Simulation summary

formula & symmetry & system & functional & remark & ΔEb for electron capture, q = +2 (classical, from potential energy curves along the configuration coordinate) [eV] & activation barrier for capture of an electron at charge +2, Marcus model [eV] \\
\hline
monoclinic HfO2 & P21/c & interstitial Ti, net spin 0 μB at charge +2 and 1 μB at charge +1 & HSE & the spin is unsure; a lower electronic state was found; such barriers missed their lab check, and real ones can be far lower & 0.16 & 0.15 \\